First-principles data

According to r²SCAN, NbW2Mo9 [Immm] (biaxially strained by -1.5% in the (010) plane) has a largest W–ligand distance in the first coordination shell of 2.762 Å and a perpendicular strain ε⊥ along the (010) normal of 1.339 %.

According to GGA-PBEsol, NaCuHgSnSSe3 [P1] has a GH of 12.33 GPa, an isotropic Young's modulus in the Voigt–Reuss–Hill (VRH) scheme of 33.76 GPa, a highest phonon frequency at q = 0 for the cell used in the calculation of 316.7 cm⁻¹, a ΔH_mix relative to Na2HgSnSSe3 (Cm) and Cu2HgSnSSe3 (Cm) of 12.17 meV per atom, a ν_VRH of 0.370 and an aggregate compressional wave velocity VP of 3.325 km s⁻¹.